| Crystal | Space group | Method | Remark | Result |
|---|---|---|---|---|
| Ti-Cr-Ir compound TiCrIr6 | P-6m2 | r²SCAN | - | elastic stiffness C11 578 GPa; elastic stiffness C12 174 GPa; elastic stiffness C13 166 GPa; elastic stiffness C33 601 GPa; elastic stiffness C44 147 GPa |
| Sr-Rh-Sn compound SrRhSn4 | Cmcm | r²SCAN | - | elastic stiffness C11 108 GPa; elastic stiffness C12 41.6 GPa; elastic stiffness C13 67.9 GPa; elastic stiffness C22 87.3 GPa; elastic stiffness C23 47.9 GPa; elastic stiffness C33 86.3 GPa |
| magnesium indium tin oxide (MgIn2SnO6) | R3 | r²SCAN | - | elastic stiffness C15 -2.8 GPa |
| C10H8N2O7P2Sn3 | P-1 | r2SCAN+rVV10 | - | elastic stiffness C11 14.6 GPa; elastic stiffness C12 14.2 GPa; elastic stiffness C13 8.3 GPa; elastic stiffness C22 76.9 GPa; elastic stiffness C23 13.0 GPa; elastic stiffness C33 41.8 GPa |
| TaNiP2 | Pnma | r²SCAN | - | elastic stiffness C44 126 GPa; elastic stiffness C55 89.7 GPa; elastic stiffness C66 147 GPa |
| CH3N4NaO2 | P21/c | r2SCAN+rVV10 | - | elastic stiffness C11 35.4 GPa; elastic stiffness C12 11.3 GPa; elastic stiffness C13 21.3 GPa; elastic stiffness C22 73.1 GPa; elastic stiffness C23 34.7 GPa; elastic stiffness C33 72.1 GPa |
| bismuth gallium oxide (BiGaO3) | Cm | r²SCAN | elastically unstable | elastic stiffness C46 29.8 GPa |
| Nb5SiAs2 | I4/mcm | r²SCAN | - | elastic stiffness C11 357 GPa; elastic stiffness C12 143 GPa; elastic stiffness C13 125 GPa; elastic stiffness C33 294 GPa; elastic stiffness C44 95.1 GPa; elastic stiffness C66 124 GPa |
| Ag-Au-In compound AgAuIn4 | P4/mmm | r²SCAN | - | elastic stiffness C11 91.5 GPa; elastic stiffness C12 41.9 GPa; elastic stiffness C13 50.0 GPa; elastic stiffness C33 80.2 GPa; elastic stiffness C44 23.8 GPa; elastic stiffness C66 15.3 GPa |
| Y2MgZn4 | C2/m | r²SCAN | - | elastic stiffness C46 -11.2 GPa |
| Au3Sn4 | C2/m | r²SCAN | - | elastic stiffness C11 101 GPa; elastic stiffness C12 75.0 GPa; elastic stiffness C13 59.9 GPa; elastic stiffness C22 101 GPa; elastic stiffness C23 59.9 GPa; elastic stiffness C33 128 GPa |
| Co-Zn compound CoZn6 | Fm-3m | r²SCAN | - | elastic stiffness C11 129 GPa; elastic stiffness C12 91.3 GPa; elastic stiffness C44 69.1 GPa |